| compound | space group | system | method | remark | result |
|---|---|---|---|---|---|
| SiSn | P63mc | (10-10) surface, 7.4 Å film, hydrogen-capped | PBE | - | ionisation energy 4.64 eV |
| PdAg2ZnAl4 | Amm2 | (010) face, 5.9 Å slab | PBEsol | - | density of states within about 0.2 eV of the Fermi energy 0.293 states/eV per atom |
| L12 ScPt3 | Pm-3m | (111) face, 9.2 Å slab | r2SCAN | - | work function φ 4.89 eV |
| ordered Mg0.5Zn0.5O | R-3m | P_O center (next to 3 Mg and 3 Zn), 1 in every 16 substituted | BLYP | doubtful | total magnetization of the cell 0.343 Bohr magnetons; maximum local spin moment 0.082 Bohr magnetons |
| ordered WS1.75Se0.25 | P3m1 | Fe_W center (site 1 of 4), 1 in every 16 substituted | PBE+D3(BJ) | - | substitutional energy 2.69 eV |
| In2AlPSb2 | Imm2 | (010) face, 11.0 Å slab | PBEsol | - | average nearest-neighbor distance ⟨d_NN⟩ 2.611 Å; slab thickness d between the centres of the outermost atoms 9.603 Å; minimum interatomic distance 2.440 Å |
| GeHfO3 | - | free-standing 2D crystal | r2SCAN | - | average nearest-neighbor distance ⟨d_NN⟩ 2.005 Å; vertical height h between the lowest and highest atoms 4.099 Å; cell parameter a 5.274 Å; Ge–neighbour distance averaged over the 3 closest atoms 1.988 Å |
| Mg2SiGeO6 | Cm | - | PBE | - | calculated E_gap 3.51 eV |
| IrPtAg2 | Pmm2 | - | revPBE | - | magnetization M 0.05 μB per atom |
| ZrVWC2 | R3m | (11-20) surface, 4.6 Å film | PBEsol | - | surface energy γ 3.05 J/m² |
| Cu3Sn | P63/mmc | Bi substituting for Sn, 1 in 6 | PBEsol | - | substitutional energy 0.91 eV |
| rock-salt SrS | Fm-3m | - | PBEsol | - | isotropic aggregate V_P 5.168 km/s; S-wave velocity of the polycrystalline material 3.049 km/s; Debye characteristic temperature from elastic data 336.6 K |